## the reaction SiH2Br2* → SiH2Br* + Br* on Si-terminated NbSi2(10-12)
r2SCAN+rVV10//rev-vdW-DF2 results
remark: not checked against measurements
reaction energy with each species adsorbed separately: -0.94 eV

## reaction Ti(N(CH3)2)* + H* → Ti* + HN(CH3)2* on Si-terminated C54-TiSi2(111)
optB88-vdW//rev-vdW-DF2 results
remark: this method puts whole depositions too far uphill
reaction energy with each species adsorbed separately: 0.71 eV

## clean Ru(0001) surface, reaction Hf(OtBu)4 → Hf(OtBu)3* + OtBu* (Hf(OtBu)4 = tetrakis(tert-butoxo)hafnium) at a full inhibitor layer of pyridine (bound by pyridine → pyridine*; 2.5 per nm²), less one molecule per cell,, A = 1.57 nm² per cell
rev-vdW-DF2//r2SCAN+rVV10 results
remark: not checked against measurements
reaction energy before product desorption, relative to the separated reactants: -0.63 eV

## surface reaction CCCHCO_ads → CHCC_ads + CO_ads over Co(0001)
r2SCAN+rVV10//rev-vdW-DF2 results
remark: not checked against measurements; its magnetic state may differ from rev-vdW-DF2's
reaction energy with each species adsorbed separately: -0.25 eV

## W(CH3)(a) → W(a) + CH3(a) on the (112) face of tetragonal WSi2 terminated by Si
optB88-vdW//rev-vdW-DF2 results
remark: this method puts whole depositions too far uphill
reaction energy with each species adsorbed separately: 0.02 eV

## the reaction Al(CH3)ClF* → Al(CH3)Cl* + F* on Al-terminated Al3Ti(110)
r2SCAN+rVV10//rev-vdW-DF2 results
remark: this method puts whole depositions too far uphill
reaction energy with each species adsorbed separately: 0.48 eV

## bond scission of adsorbed NH2NH that gives NHNH* and H* on iridium (211)
r2SCAN+rVV10//rev-vdW-DF2 results
remark: not checked against measurements
reaction energy with each species adsorbed separately: -0.63 eV

## H-terminated Ge(111), reaction SiH2(g) + H* → SiH3* (insertion in a surface bond) at a surface Ge atom, A = 1.25 nm² per surface cell
ωB97M-V//r2SCAN+rVV10 with a CCSD(T) cluster correction results
remark: not checked against measurements; a structure isn't fully relaxed
ΔE_rxn from the separated reactants to the product: -2.89 eV